crystal & symmetry & case & method & remark & surface energy [J/m2] \\
\hline
K2ZnS2 (potassium zinc sulfide) & Ibam & (1 0 1) slab & r²SCAN & - & 0.38 \\
Cs2PdC2 & P-3m1 & (21-30) surface & r²SCAN & - & 0.30 \\
Ni2NbGa intermetallic & P63/mmc & (10-11) slab & r²SCAN & - & 2.52 \\
Ag2HgGeTe4 & I-4 & (001) surface & r²SCAN & - & 0.26 \\
HfMoC2 (hafnium molybdenum carbide) & P63/mmc & (20-21) slab & r²SCAN & - & 2.98 \\
(1 0 1) TlMoO6P surface & Fddd & - & r²SCAN & perhaps lowered by a distortion & 0.33 \\
Sc2Cu5Ga3 intermetallic & R-3m & (01-18) slab & r²SCAN & - & 1.47 \\
NaAl6Sb7Te8Cl24 & P1 & (11-1) surface & r2SCAN+rVV10 & - & 0.18 \\
Mn2AlCr3Se8 (manganese aluminum chromium selenide) & R-3m & (01-15) slab & r²SCAN & may be polar & 0.69 \\
(0 0 1) CdAg2SiTeSe3 surface & Cm & - & r²SCAN & - & 0.24 \\
CaGdPd2As2 (calcium gadolinium palladium arsenide) & P63/mmc & (10-14) slab & r²SCAN & - & 0.97 \\
(1 1 1) Al2GaNa4Si3O12Br surface & Cc & - & r²SCAN & - & 1.05 \\